Calculated properties

According to r²SCAN+U+rVV10, WCl3 (P63/mcm) has a B_0 of 15 GPa.

At the DFT-r2SCAN level, MgMo6S8 (R-3) shows a magnetization M of 0.0 μB per atom.

At the DFT-r2SCAN level, La3RhAu5In3 (P3m1) shows a mass density of 10.87 g/cm^3, an energy relative to competing phases of 59 meV atom⁻¹, an E_coh per atom of 4.19 eV per atom and a density of states at the Fermi level of 0.61 per eV per atom.

At the Boltzmann equation in r²SCAN+rVV10 level, CdIn2SnP4 (I-4) (temperature: 300) shows a r²SCAN+rVV10 κ_l,avg at room temperature of 24.8 W/mK, a lattice thermal conductivity along the least conductive direction at room temperature (BTE, r2SCAN) of 23.68 W/mK, a lattice thermal conductivity anisotropy ratio κ_max/κ_min at room temperature (BTE, r2SCAN) of 1.07, an average relative linewidth ⟨Γ/ω⟩ at room temperature from the r2SCAN phonon Boltzmann equation of 0.33 % and a ratio of coherence conductivity κ_c to total lattice thermal conductivity κ_L at room temperature (BTE with the r2SCAN functional) of 0.38 %.